bare Mo(110) versus 4H-SiC(0001), with one OH on each top Si atom, initial uptake of MoCl5 after the inhibitor aniline (100 Pa; a layer with a one-molecule gap in each cell wherever it stays), precursor at 10 Pa; transition-state theory on rev-vdW-DF2//r2SCAN+rVV10 (no better than guessing on published processes) (remark: this method missed its lab check on sticking probabilities; first steps on ideal surfaces, not a film's selectivity; this approach missed its lab check on selectivity; uptake on Mo(110) may be too high; uptake on hydroxylated SiC may be too high); base-10 logarithm of the Mo(110)-to-hydroxylated-SiC uptake rate ratio at 250 °C: 9.4; base-10 logarithm of the Mo(110)-to-hydroxylated-SiC uptake rate ratio at 400 °C: 8.7; base-10 logarithm of the Mo(110)-to-hydroxylated-SiC uptake rate ratio at 550 °C: 8.2